Computed values

r2SCAN on HSE06 geometries run on m-zirconium dioxide, Nb–Sc complex (Nb_{Zr}–Sc_{Zr}), charge +1, spin 1/2, about C1 symmetry, nucleus: Zr with 7 O at 2.04 to 2.27 Å, 2.18 Å from the atom with the most spin (remark: a lower, rearranged state exists; the sign means little, as η is near 1) finished: ⁹¹Zr quadrupole coupling constant C_Q = 10.2 MHz
DD-r2SCAN run on wurtzite ZnO in P63mc, vacancy of Zn next to interstitial H, net spin 2 μB at charge +1 and 1 μB at charge 0 finished: (+1/0) charge transition level above the VBM = 0.76 eV, (+1/0) charge transition level below the CBM = 2.59 eV
PBEsol ΔSCF on r2SCAN+rVV10 geometries run on bare β-Ga2O3(010), surface Ga atom (bonded to 3 O, and to Cl of the adsorbate; 0.3 Å below the adsorbate-free surface's top heavy atom; one of 5 alike) beside reacted TaCl5 (split into Cl4Ta (on Ga and O) and Cl (on Ga)), coverage 0.73 per nm² (remark: its lab check passed, but had no case like this; the surface is metastable, as it has a lower form; its calibration, in a metal, may not carry over; other products may be lower) finished: Ga 2p3/2 BE (vs. E_vac of the adsorbate-free surface, one-point calibration to experiment) = 1123.14 eV
r2SCAN with semicore states run on amorphous ternary oxide containing indium and gallium in a mole ratio of 1 to 5, Ga atom (bonded to 4 O at 1.83 to 1.94 Å), defect-free quenched configuration #5 (remark: such values missed their lab check; a learned potential made the glass) finished: nuclear quadrupole coupling constant C_Q of ⁷¹Ga = 21.1 MHz